First-principles data

We ran r2SCAN on HSE06 geometries on the titanium-carbon pair (Ti(Zr)–C(O)) in monoclinic ZrO2 (#14) (charge +1, spin 1/2, on the O site with 3 Zr at a mean 2.09 Å, about C1 symmetry, nucleus: O with 3 Zr at 2.04 to 2.15 Å, 2.85 Å from the atom with the most spin) (remark: this charge is never the stable one; in a test radical the isotropic part was over 25% off the all-electron value) and found that its isotropic ¹⁷O HFCC is -16.2 MHz and its anisotropic part b of the ¹⁷O hyperfine interaction (A∥ = a_iso + 2b) is -4.64 MHz. We ran DD-PBE0 on HSE06 geometries on the silicon-silicon pair (Si(Hf)–Si(Hf)) in hafnon (HfSiO4) (charge +3, spin 3/2, about C1 symmetry, nucleus: O with 1 Si at 1.64 Å and 2 Hf at 2.15 to 2.22 Å, 4.43 Å from the atom with the most spin) and found that its isotropic ¹⁷O HFCC is -3.95 MHz, its anisotropic part b of the ¹⁷O hyperfine interaction (A∥ = a_iso + 2b) is -3.70 MHz, its oxygen-17 quadrupole coupling constant (QCC) is -2.46 MHz and its Voronoi spin population of the atom is 0.059 electrons. We ran r2SCAN on HSE06 geometries on the magnesium-carbon pair (Mg(Hf)–C(O)) in ordered Hf0.5Zr0.5O2 (#7) (polar orthorhombic phase, Hf and Zr in alternate (001) planes, charge +1, spin 1/2, on the O site with 2 Hf and 1 Zr at a mean 2.11 Å, about C1 symmetry, nucleus: O with 1 Mg at 2.03 Å, 2 Zr at 2.15 to 2.17 Å and 1 Hf at 2.22 Å, 3.22 Å from the atom with the most spin) (remark: this charge is never the stable one; in a test radical the isotropic part was over 25% off the all-electron value) and found that its isotropic ¹⁷O HFCC is -9.14 MHz and its anisotropic part b of the ¹⁷O hyperfine interaction (A∥ = a_iso + 2b) is -2.33 MHz. When Cl on O's site next to Ga on Al's site in alpha-Al2O3 (R-3c) (charge +2, spin 1/2, about C1 symmetry, nucleus: O with 3 Al at 1.86 to 2.01 Å, with the most spin) is calculated with PBEsol on HSE06 geometries, the isotropic ¹⁷O HFCC is -27.3 MHz, the anisotropic part b of the ¹⁷O hyperfine interaction (A∥ = a_iso + 2b) is -71.1 MHz, the oxygen-17 quadrupole coupling constant (QCC) is -6.47 MHz and the Voronoi spin population of the atom is 0.455 electrons. When substitutional osmium on the hafnium site (Os(Hf)) in monoclinic HfO2 (charge 0, spin 1, about C1 symmetry, nucleus: O with 1 Os at 1.98 Å and 2 Hf at 2.07 to 2.09 Å, 1.98 Å from the atom with the most spin) is calculated with DD-PBE0 on HSE06 geometries, the isotropic ¹⁷O HFCC is -2.15 MHz, the anisotropic part b of the ¹⁷O hyperfine interaction (A∥ = a_iso + 2b) is -4.04 MHz, the oxygen-17 quadrupole coupling constant (QCC) is -4.23 MHz and the Voronoi spin population of the atom is 0.045 electrons. When the tin-germanium pair (Sn(Si)–Ge(Si)) in alpha-quartz SiO2 (charge -1, spin 1/2, about C1 symmetry, nucleus: O with 1 Ge at 1.71 Å and 1 Sn at 2.08 Å, 2.08 Å from the atom with the most spin) is calculated with HSE06 (remark: a lower, rearranged state exists), the isotropic ¹⁷O HFCC is -118 MHz, the anisotropic part b of the ¹⁷O hyperfine interaction (A∥ = a_iso + 2b) is -39.5 MHz, the Voronoi spin population of the atom is 0.234 electrons, the net s-electron spin within the atom's projector augmented-wave sphere is 0.014 electrons and the local p-channel spin population (PAW-sphere projection) is 0.193 electrons. When substitutional tin on the yttrium site (Sn(Y)) in cubic Y2O3 (charge -2, spin 1/2, on the Y site with 6 O at a mean 2.28 Å, about C3 symmetry, nucleus: O with 4 Y at 2.26 to 2.32 Å, 4.64 Å from the atom with the most spin, mean of 3 alike) is calculated with PBEsol on HSE06 geometries (remark: this charge is never the stable one), the isotropic ¹⁷O HFCC is -1.19 MHz, the anisotropic part b of the ¹⁷O hyperfine interaction (A∥ = a_iso + 2b) is -0.20 MHz, the oxygen-17 quadrupole coupling constant (QCC) is -0.79 MHz and the Voronoi spin population of the atom is 0.003 electrons. We ran PBEsol on HSE06 geometries on the titanium-oxygen pair (Ti(Al)–O(N)) in wurtzite AlN (charge -1, spin 3/2, about C1 symmetry, nucleus: O with 3 Al at 1.80 to 1.91 Å and 1 Ti at 2.16 Å, part of the defect, 2.16 Å from the atom with the most spin) and found that its isotropic ¹⁷O HFCC is -17.8 MHz, its anisotropic part b of the ¹⁷O hyperfine interaction (A∥ = a_iso + 2b) is 2.21 MHz, its oxygen-17 quadrupole coupling constant (QCC) is 1.28 MHz and its Voronoi spin population of the atom is 0.130 electrons. We ran HSE06 on the magnesium-hafnium pair (Mg(Ga)–Hf(Ga)) in beta-Ga2O3 (charge +1, spin 1/2, on the Ga site with 6 O at a mean 2.00 Å and the Ga site with 6 O at a mean 2.00 Å, about C1 symmetry, nucleus: O with 3 Ga at 1.84 to 1.96 Å, 3.03 Å from the atom with the most spin) and found that its isotropic ¹⁷O HFCC is -4.19 MHz, its anisotropic part b of the ¹⁷O hyperfine interaction (A∥ = a_iso + 2b) is -4.24 MHz, its oxygen-17 quadrupole coupling constant (QCC) is 4.70 MHz, its asymmetry parameter η is 0.44, its Voronoi spin population of the atom is 0.022 electrons and its net s-electron spin within the atom's projector augmented-wave sphere is 0.001 electrons. When Al on La's site next to Al on La's site in hexagonal La2O3 (P-3m1) (charge +1, spin 1/2, about C1 symmetry, nucleus: O with 5 La at 2.74 to 2.81 Å and 6 O at 2.96 to 3.14 Å, with the most spin) is calculated with HSE06, the isotropic ¹⁷O HFCC is -39.8 MHz, the anisotropic part b of the ¹⁷O hyperfine interaction (A∥ = a_iso + 2b) is -126 MHz, the oxygen-17 quadrupole coupling constant (QCC) is -16.0 MHz, the asymmetry parameter η is 0.01, the Voronoi spin population of the atom is 0.895 electrons and the net s-electron spin within the atom's projector augmented-wave sphere is 0.012 electrons. We ran r2SCAN on HSE06 geometries on substitutional platinum on the titanium site (Pt(Ti)) in rutile (TiO2) (charge +1, spin 1/2, about C1 symmetry, nucleus: O with 2 Ti at 1.94 to 2.02 Å and 1 Pt at 1.97 Å, 2.76 Å from the atom with the most spin) (remark: in a test radical the isotropic part was over 25% off the all-electron value) and found that its isotropic ¹⁷O HFCC is -2.70 MHz and its anisotropic part b of the ¹⁷O hyperfine interaction (A∥ = a_iso + 2b) is -5.31 MHz. When B on Mg's site next to Sc on Mg's site in MgO (Fm-3m) (charge +1, spin 1/2, about Cs symmetry, nucleus: O with 1 B at 1.54 Å and 5 Mg at 2.10 to 2.38 Å, 1.54 Å from the atom with the most spin) is calculated with DD-PBE0 on HSE06 geometries, the isotropic ¹⁷O HFCC is -63.9 MHz, the anisotropic part b of the ¹⁷O hyperfine interaction (A∥ = a_iso + 2b) is -6.85 MHz, the oxygen-17 quadrupole coupling constant (QCC) is -4.28 MHz and the Voronoi spin population of the atom is 0.048 electrons. When substitutional calcium on the tin site (Ca(Sn)) in tetragonal rutile SnO2 (charge 0, spin 1, about C2v symmetry, nucleus: O with 2 Sn at 2.13 to 2.14 Å and 1 Ca at 2.38 Å, with the most spin, mean of 2 alike) is calculated with DD-PBE0 on HSE06 geometries, the isotropic ¹⁷O HFCC is -24.6 MHz, the anisotropic part b of the ¹⁷O hyperfine interaction (A∥ = a_iso + 2b) is -65.9 MHz, the oxygen-17 quadrupole coupling constant (QCC) is -14.3 MHz and the Voronoi spin population of the atom is 0.904 electrons. We ran r2SCAN on HSE06 geometries on the oxygen-boron pair (O(C)–B(C)) in C (#227) (charge 0, spin 1/2, about Cs symmetry, nucleus: O with 2 C at 1.48 Å and 1 B at 1.58 Å, part of the defect, 2.1 Å from the atom with the most spin) (remark: in a test radical the isotropic part was over 25% off the all-electron value) and found that its isotropic ¹⁷O HFCC is -171 MHz and its anisotropic part b of the ¹⁷O hyperfine interaction (A∥ = a_iso + 2b) is -13.2 MHz.